Calculated properties

the reaction SiCl3OH* → SiCl3* + OH* on Si-terminated Mo3Si(110) by harmonic transition-state theory on r²SCAN+rVV10//rev-vdW-DF2 (remark: the same calculation in rev-vdW-DF2 missed its lab check on barriers; the barrier may be too low, as DFT didn't follow the whole path; DFT didn't follow the whole path) -> log10 of the forward rate constant in s⁻¹ (200 °C) 7.1, log10 of the forward rate constant in s⁻¹ (300 °C) 8.0, log10 of the forward rate constant in s⁻¹ (400 °C) 8.5, log10 of the backward rate constant in s⁻¹ (300 °C, per site at unit coverages) 3.8, log10 of the reaction probability per collision from the gas (300 °C) -3.7
bare MgO(100), reaction Mg* + H(Me2amd)(g) → Mg(Me2amd)* + H* (on O) (Me2amd = N,N'-dimethylacetamidinate) at a top Mg atom (originally bonded to 5 O), 1.41 nm² cell by RPBE//r²SCAN+rVV10 (remark: not checked against measurements; a state may be metastable) -> reaction energy of the ligand's uptake 0.27 eV
H_i in a melt-quenched a-InGaZnO4 model, dT/dt = -270 K/ps during the quench, 168-atom sample no. 5, Fermi level at the conduction band minimum, against ½H2 by HSE06 (relaxed in HSE06) (remark: a learned potential made the glass; the activation energy is too high, to judge by measurements) -> lowest formation energy plus long-range migration barrier (charge +1) 0.14 eV
oxidative addition W(CO)5(g) + HCl(g) → WHCl(CO)5(g) by transition-state theory with Eckart tunneling on CCSD(T)//ωB97X-D3(BJ) (remark: the same calculation in ωB97M-V missed its lab check on rates; overstated, as the saddle lies below the reactants; may be far slower at low pressure; its basis overbinds saddles with such heavy atoms, so the barrier is probably too low) -> log10 of the rate constant in cm³ molecule⁻¹ s⁻¹ (100 °C, high-pressure limit) -9.6, log10 of the rate constant in cm³ molecule⁻¹ s⁻¹ (200 °C, high-pressure limit) -10.0, log10 of the rate constant in cm³ molecule⁻¹ s⁻¹ (300 °C, high-pressure limit) -10.4, log10 of the rate constant in cm³ molecule⁻¹ s⁻¹ (400 °C, high-pressure limit) -10.6
bare Co(0001), ordered monolayer of the sulfonic acid C18H38O3S (R-SO3H → RSO3* + ½ H2, R = octadecyl), 4.76 molecules per nm², 1 per cell by BEEF-vdW on rev-vdW-DF2 geometries (remark: this kind of calculation missed its lab check; such changes were mostly too negative) -> change in work function on coating -1.82 eV
hexagonal La2O3 (P-3m1), vacancy of La, charge -2, spin 1/2, about Cs symmetry, nucleus: La with 8 O at 2.34 to 2.88 Å, 2.75 Å from the atom with the most spin by DFT-HSE06 (remark: this charge is never the stable one; the state is in doubt; the isotropic part lacks core polarization) -> principal ¹³⁹La hyperfine value (smallest in size) -20.4 MHz, principal ¹³⁹La hyperfine value (middle in size) -21.0 MHz, principal ¹³⁹La hyperfine value (largest in size) -25.3 MHz
amorphous HfO2 with 6.7 OH per nm², reaction [C6H6N]* + HfI4 → I* + [C6H6N]HfI3 at a full inhibitor layer of aniline (bound by aniline + OH* → C6H6N* + H2O; 4.2 per nm²), 1.19 nm² cell, gas at 10 Pa by transition-state theory on r²SCAN+rVV10 (remark: not checked against measurements; from a constrained structure, not a true saddle; one patch of a glass that a learned potential made; with estimated vibrations) -> Arrhenius activation energy of the reaction from the adsorbed state (250 °C) 1.31 eV, log10 of the prefactor of the reaction from the adsorbed state in s⁻¹ (250 °C) 12.0, log10 of the rate constant of the reaction from the adsorbed state in s⁻¹ (250 °C) -0.6, log10 of the reverse rate constant in s⁻¹ (250 °C) 0.5, log10 of the reaction probability per collision (250 °C) -13.8
amorphous SiO2 with 4.1 OH per 100 Å² of surface, reaction O-H* + SiMe3Cl → O-SiMe3* + HCl (SiMe3Cl = chlorotrimethylsilane), 1.45 nm² cell, gas at 10 Pa by transition-state theory on optB88-vdW//r²SCAN+rVV10 (remark: r2SCAN+rVV10 missed its lab check on sticking probabilities; one patch of a glass that a learned potential made; the slab has a lower form) -> log10 of the net rate per site in s⁻¹, ignoring competing reactions (150 °C) -7.1, log10 of the net rate per site in s⁻¹, ignoring competing reactions (250 °C) -5.8, log10 of the net rate per site in s⁻¹, ignoring competing reactions (350 °C) -5.0, log10 of the net rate per site in s⁻¹, ignoring competing reactions (450 °C) -4.4
oxidation by aqueous H2O2 of the Si-Si bond at a (100)-like Si(OH)F-Si edge site of the H-terminated Si10 cage model of silicon, 3 further explicit waters, etchant at 1 mol/L, multistep oxidation by ωB97M-V/SMD//B3LYP-D4 (remark: this method missed its lab check) -> Gibbs energy barrier at 25 °C (largest rise from the reactants or any minimum reached first) 69.1 kJ/mol, log10 of the Eyring rate per bond in s⁻¹ (25 °C, 1 mol/L of etchant) 0.7, log10 of the second-order Eyring rate constant per bond in L mol⁻¹ s⁻¹ (25 °C, dilute limit) 0.7
amorphous oxide of In and Ga in the atomic ratio 1:5, Ga atom (bonded to 4 O; 2.78 Å from the defect) at interstitial H (charge -1; as a hydroxyl; nearest metals Ga at 2.6 Å, Ga at 2.6 Å, Ga at 2.7 Å, Ga at 2.8 Å and Ga at 2.8 Å) by DFT-r2SCAN (remark: not checked against measurements; a learned potential made the glass; metals trap two of the electrons, and in HSE06 such forms are almost never as stable as charge +1; includes a lasting rearrangement of the glass; without the cell's charged background, about 0.2 eV higher per unit of positive charge; with the core hole its sign may differ) -> initial-state Ga 1s binding-energy shift (relative to its element's mean in the defect-free film) -0.45 eV, initial-state Ga 1s binding-energy shift (relative to the same atom without the defect) 0.03 eV
clean Si(111)-2×2 with adatoms, gain peak (mostly the symmetric P-H stretch of PH2 bonded to Si) in the infrared difference spectrum (after less before, reacting groups only, field normal to the surface, 20 cm-1 line width) of the step PH3(g) → PH2* + H* (at an adatom and the nearest rest atom (bare Si and bare Si)), 1.5 nm² cell by r²SCAN+rVV10 (remark: the product may have lower forms) -> harmonic wavenumber 2350 cm-1
lone iridium adatom at a B step on Ir(111) whose edge has tin in every second site by transition-state theory on PBEsol with r²SCAN+rVV10's prefactor (remark: the same calculation in r2SCAN+rVV10 missed its lab check on barriers; the adatom is metastable, as it's lower once it enters or rearranges the surface; the added element's arrangement is assumed) -> rate per path of hopping on the terrace (25 °C) 8.2e+06 s⁻¹, rate per path of hopping on the terrace (100 °C) 1e+08 s⁻¹, rate per path of hopping on the terrace (250 °C) 1.8e+09 s⁻¹, rate per path of hopping on the terrace (400 °C) 8.6e+09 s⁻¹